Ta5N6 [P6_3/mcm], Zn_Ta center, the lowest of the inequivalent sites by PBEsol on r2SCAN geometries (remark: not checked against measurements) → dissolution energy of Zn with elemental bulk Zn and Ta as reference states 1.73 eV
amorphous InGaZnO_x (In/Ga/Zn molar ratio 3/1/2), In atom (bonded to 5 O; 3.47 Å from the defect) at an O vacancy with one H 2.0 Å away (charge -1; as H on metal; the missing O was bonded to 3 In; the metals nearest to the vacant site are In at 1.7 Å, In at 1.7 Å, In at 2.2 Å, Ga at 3.6 Å and Ga at 3.6 Å) by LAK on r2SCAN geometries (remark: such values missed their lab check, which had only other elements; a learned potential made the glass; metals trap two of the electrons, and in HSE06 such forms are almost never as stable as charge +1) → ¹¹⁵In quadrupole coupling C_Q (eQV_zz/h) 162 MHz
Ta [Im-3m], Rh on Ta's site at the 1/2⟨111⟩ 71° mixed dislocation, Burgers vector 1/2⟨111⟩, line along ⟨111⟩, glide plane (110), one defect per 8.5 Å of line by RPBE on PBEsol geometries (remark: the same calculation in r2SCAN missed its lab check) → segregation energy to the dislocation, sign chosen so that positive means attraction 0.41 eV
O vacancy with added H near the interface of orthorhombic Hf0.5Zr0.5O2(100) on amorphous Al2O3, 0.0 Å into the amorphous Al2O3 from interface 1 by HSE06 (remark: one site in one model; not checked against measurements) → hydrogen binding energy (positive when bound, relative to the free atom) for a charge-conserving reaction at q = +1 3.51 eV, hydrogen binding energy (positive when bound, relative to the free atom) for a charge-conserving reaction at q = 0 2.87 eV, hydrogen binding energy (positive when bound, relative to the free atom) for a charge-conserving reaction at q = -1 3.14 eV, binding energy (positive if bound) relative to a free H atom (Fermi level at the CBM of orthorhombic Hf0.5Zr0.5O2) 3.14 eV
reaction Al(CH3)* → Al* + CH3* on Al/Rh-terminated RhAl(110) precovered with 15.8 Al per nm², 1.01 nm² cell by rev-vdW-DF2 (remark: this method puts whole depositions too far uphill; the surface itself rearranges) → reaction energy with each species adsorbed separately 0.30 eV
splitting of surface-bound HCOOH into surface-bound HCOO and one hydrogen adatom on iridium (211) precovered with methylcyclopentadienyl at an areal density of 1.6 nm⁻², 1.82 nm² cell by optB88-vdW//rev-vdW-DF2 (remark: not checked against measurements) → reaction energy with each species adsorbed separately -1.21 eV
reaction Zr(N(CH3)2)(Cp)* → Zr(Cp)* + N(CH3)2* on Al-terminated D023-ZrAl3(110) by harmonic transition-state theory on r2SCAN+rVV10//rev-vdW-DF2 (remark: the same calculation in rev-vdW-DF2 missed its lab check on barriers; the barrier may be too low, as DFT didn't follow the whole path) → base-10 logarithm of the forward reaction rate constant in s⁻¹ at 200 °C 1.1, base-10 logarithm of the forward reaction rate constant in s⁻¹ at 300 °C 3.2, base-10 logarithm of the forward reaction rate constant in s⁻¹ at 400 °C 4.7, base-10 logarithm of the per-site reverse rate constant in s⁻¹ at 300 °C and unit coverages 0.0
gas-phase protolysis Hf(N(CH3)2)3Cp + N2H4 → Hf(N(CH3)2)3(NH2NH) + CpH by PBE0-D3(BJ)//ωB97X-D3(BJ) (remark: the same calculation in ωB97M-V missed its lab check on transition metals' reaction enthalpies) → enthalpy of reaction at 298 K 54.7 kJ mol⁻¹
(2×1) dimer reconstruction of silicon (100) bearing one chemisorbed hydrogen atom on each dimer atom, reaction Si-H* + AlMe2Cl → Si-Me* + AlHMeCl (ligand's swap with surface hydrogen), 1.18 nm² cell by transition-state theory on rev-vdW-DF2//r2SCAN+rVV10 (remark: not checked against measurements) → log_10 k(300 °C) for barrier crossing by the adsorbed reactant (k in s⁻¹) 2.0, log_10 k(400 °C) for barrier crossing by the adsorbed reactant (k in s⁻¹) 3.3
In-Ga-O in the amorphous phase (In:Ga at. ratio 1:5), O atom (bonded to 3 Ga; to 4 Ga without the defect; 2.92 Å from the defect) at an O vacancy (charge 0; the missing O was bonded to 3 Ga; nearest metals Ga at 1.4 Å, Ga at 1.7 Å, Ga at 2.1 Å, Ga at 3.1 Å and Ga at 3.6 Å) by LAK on r2SCAN geometries (remark: such values missed their lab check; a learned potential made the glass) → ¹⁷O quadrupole coupling C_Q (eQV_zz/h) 5.08 MHz
monoclinic hafnium oxide [P2_1/c], Y_Hf-V_O associate, on the O site with 3 Hf neighbours at a mean 2.08 Å, net spin 0 μB at charge -1 and 1 μB at charge -2 by DD-r2SCAN (remark: the pair isn't bound at some charges; from an extrapolated curve; such values missed their lab check) → reorganization energy in charge state -2, from the optimized geometry of charge state -1 0.78 eV, Huang–Rhys factor in charge state -2, starting from the geometry of charge state -1 19
boron nitride [F-43m], H interstitial at the perfect screw dislocation, Burgers vector 1/2⟨110⟩, line along ⟨110⟩, lowest core structure found, one defect per 10.2 Å of line by r²SCAN (remark: not checked against measurements) → ε(+1/0) − E_VBM,bulk at the core 2.35 eV, ε(0/-1) − E_VBM,bulk at the core 2.83 eV, charge transition level ε(+1/0) in the bulk, relative to the VBM 3.25 eV, charge transition level ε(0/-1) in the bulk, relative to the VBM 3.45 eV
amorphous InGaZnO_x (In/Ga/Zn molar ratio 1/4/1), O atom (neighbours Ga at 1.87 Å (which has 4 O), Ga at 1.92 Å (5 O), Ga at 1.94 Å (4 O), In at 2.62 Å (6 O)), defect-free, quenched sample 2, 1 eV broadening, energy scale calibrated to ZnO's measured peak by LAK with a full core hole on r2SCAN geometries (remark: such values missed their lab check; a learned potential made the glass) → X-ray absorption onset E_onset at the O K edge (0.25 Mb criterion) 533.30 eV, absorption-weighted mean photon energy ⟨E⟩ at the O K edge from 528 to 548 eV 538.59 eV, position of the 1st of 2 absorption peaks at the O K edge 535.0 eV, photon energy of O K-edge absorption peak 2 of 2 537.6 eV
rearranged form of amorphous InGaZnO4 with OH, then modified (added HF: 5.2 per nm²), recoil ejection of Zn(OH2) from the surface, kick along the outward normal to the group Zn(OH2) as a whole, which has 2 Zn-O and 2 Zn-F bonds to the surface and whose Zn lies 2.09 Å below the highest atom, 1.16 nm² cell at 0 K, one trajectory after a recoil of 14.45 eV, the departing fragment being the kicked atoms with any ligands that hung on them, less any that have broken away by r2SCAN molecular dynamics (remark: may be off, as the trajectory didn't conserve energy well; a learned potential made the glass) → normal-component kinetic energy of the leaving fragment at 8.8 fs 13.95 eV, normal-component kinetic energy of the leaving fragment at 17.8 fs 12.58 eV, normal-component kinetic energy of the leaving fragment at 28.3 fs 10.35 eV, normal-component kinetic energy of the leaving fragment at 38.8 fs 7.89 eV, normal-component kinetic energy of the leaving fragment at 52.3 fs 5.09 eV, normal-component kinetic energy of the leaving fragment at 68.8 fs 2.66 eV
Ga-Zn-O in the amorphous phase (Ga:Zn at. ratio 1:1), O atom (bonded to 2 Ga and 2 Zn; to 2 Ga and 1 Zn without the defect; 3.15 Å from the defect) at an O vacancy holding two H (charge +2; as one H on metal and a hydroxyl; the missing O was bonded to 2 Ga and 1 Zn; nearest metals Ga at 1.9 Å, Ga at 1.9 Å, Ga at 3.5 Å, Zn at 3.8 Å and Ga at 3.8 Å) by LAK on r2SCAN geometries (remark: such values missed their lab check; a learned potential made the glass; includes a lasting rearrangement of the glass) → ¹⁷O quadrupole coupling C_Q (eQV_zz/h) 4.36 MHz
HI adsorbed on Si-terminated tetragonal WSi2(112) precovered with 4.8 Cl per nm², 1.24 nm² cell by optB88-vdW//rev-vdW-DF2 (remark: the same calculation in rev-vdW-DF2 missed its lab check on clean surfaces; an adsorbed state may be short-lived) → ΔE_ads relative to the clean surface (positive = weaker adsorption) 0.13 eV